At the r²SCAN level, a (100)-oriented Ga₂CN surface in P-4m2, tetragonal shows a work function φ of 4.70 eV.
At the r²SCAN level, a (331)-oriented C15 Laves phase BaPd₂ surface shows a work function φ of 2.65 eV.
According to r²SCAN, the (110) surface of Pt6GaAl in Fm-3m has a work function φ of 4.84 eV.
At the r²SCAN level, a (105)-oriented Mn₃Co₄Ge surface in I4/mmm, tetragonal shows a work function φ of 4.18 eV.
At the r²SCAN level, the (11-24) surface of LiHf2Ta3P6 in P63/mcm shows a work function φ of 4.23 eV.
At the r²SCAN level, a (101)-oriented BaLaAg₂O₄ surface in P4/mmm, tetragonal shows a work function φ of 3.05 eV.
According to r²SCAN, a (10-12)-oriented Mn₃Pt surface in P6₃/mmc, hexagonal has a work function φ of 3.93 eV.
At the r2SCAN+D4 level, a (0001)-oriented Ta₃Si₂N₆ surface in R-3m, rhombohedral shows a work function φ of 5.21 eV.
At the r²SCAN level, the (110) surface of K2BiIrO6 in Fm-3m shows a work function φ of 5.21 eV.
According to r2SCAN+rVV10, the (110) surface of ZnAl6Si2 in C2/m has a work function φ of 4.33 eV.
At the r2SCAN+rVV10 level, the (310) surface of Pt8Te in I4/mmm shows a work function φ of 4.99 eV.
According to r²SCAN, the (010) surface of YNiAl2 in Cmcm (no spin) has a work function φ of 2.66 eV.
According to r²SCAN, a (110)-oriented Zr₅Zn₄ surface in I4/mmm, tetragonal has a work function φ of 4.11 eV.
According to r²SCAN, the (011) surface of TiTaO4 in P21/c has a work function φ of 4.23 eV.
According to r²SCAN, the (102) surface of ThSn2N in P4/nmm has a work function φ of 3.64 eV.
At the r²SCAN level, a (001)-oriented Ir₂Pt₆BeSi₃ surface in P-4m2, tetragonal shows a work function φ of 5.10 eV.
According to r²SCAN, a (102)-oriented Cu₃GeSe₄ surface in I-42m, tetragonal has a work function φ of 5.28 eV.
At the r2SCAN+rVV10 level, a (110)-oriented MnTaTe surface in F-43m, cubic (NM calculation) shows a work function φ of 3.94 eV.
According to r²SCAN, a (001)-oriented TaW₂N surface in P4/nmm, tetragonal has a work function φ of 2.72 eV.
At the r²SCAN level, the (201) surface of L10 NiPt in P4/mmm shows a work function φ of 4.76 eV.
According to r²SCAN, the (100) surface of Ir2As in Fm-3m has a work function φ of 5.07 eV.
At the GGA-PBEsol level, the (110) surface of Hf3ZrB4N in Pmmm shows a work function φ of 3.70 eV.
At the r²SCAN level, the (111) surface of NiZnAl4 in P4/mmm (no spin) shows a work function φ of 4.29 eV.
According to r2SCAN+D4, a (0001)-oriented Pt₂Te₃ surface in R-3m, rhombohedral has a work function φ of 4.62 eV.